Calculated properties

tetragonal BaWO₄ (001) grown on orthorhombic Sb₂S₃ (100); r2SCAN+rVV10 with HSE06 band edges; valence offset (film less substrate): -2.35 eV; conduction offset (film less substrate): 2.08 eV
cubic CsF (110) grown on cubic La₂Hf₂O₇ (110); r2SCAN+rVV10 with HSE06 band edges; valence offset (film less substrate): -1.49 eV; conduction offset (film less substrate): -0.05 eV
orthorhombic Au₂O₃ (010) grown on tetragonal InPS₄ (100); r2SCAN+rVV10 with HSE06 band edges; valence offset (film less substrate): -0.16 eV; conduction offset (film less substrate): -1.12 eV
tetragonal TbAsO₄ (100) grown on monoclinic As₂Te₃ (001); r2SCAN+rVV10 with HSE06 band edges (remark: 4f levels left out); valence offset (film less substrate): -4.06 eV; conduction offset (film less substrate): 1.28 eV
cubic Si (110) grown on tetragonal AlInP₂ (112) [zincblende (110)], coincidence cell 2; r2SCAN+rVV10 with dielectric-dependent hybrid r2SCAN band edges (remark: not checked against measurements); valence offset (film less substrate): 0.52 eV; conduction offset (film less substrate): -0.74 eV
cubic Ge (110) grown on cubic GaAs (110); r2SCAN+rVV10 with HSE06 band edges; valence offset (film less substrate): 0.59 eV; conduction offset (film less substrate): -0.05 eV; vs lab value: the interface of GaAs with Ge: conduction band offset = 0.15 eV (in size, p-Ge on N,P-GaAs, C-V intercept); the interface of Ge with GaAs: valence band offset = 0.49 eV (Ge's edge is the higher, average over several GaAs faces, amorphous and crystalline Ge, photoemission)
P-4m2 AlInAs2(001) [zincblende (100)] on Pa-3 PtP2(100); r2SCAN+rVV10 with HSE06 band edges; valence offset (film less substrate): -0.37 eV; conduction offset (film less substrate): -0.73 eV
orthorhombic LaRhO₃ (100) grown on cubic SiGe (110); r2SCAN+rVV10 with HSE06 band edges; valence offset (film less substrate): -1.27 eV; conduction offset (film less substrate): -0.13 eV
rhombohedral KDyS₂ (10-14) grown on rhombohedral GeTe (11-20); r2SCAN+rVV10 with HSE06 band edges (remark: 4f levels left out); valence offset (film less substrate): -1.50 eV; conduction offset (film less substrate): 0.95 eV
cubic CdTe (110) grown on tetragonal Cu₂HgGeS₄ (110); r2SCAN+rVV10 with HSE06 band edges; valence offset (film less substrate): 0.14 eV; conduction offset (film less substrate): 0.35 eV
rhombohedral MgB₉N (10-11) grown on monoclinic HfS₃ (001); r2SCAN+rVV10 with HSE06 band edges; valence offset (film less substrate): 0.61 eV; conduction offset (film less substrate): 1.02 eV
F-43m ZnTe(110) on Fm-3m NaI(100); r2SCAN+rVV10 with HSE06 band edges; valence offset (film less substrate): 1.24 eV; conduction offset (film less substrate): -1.19 eV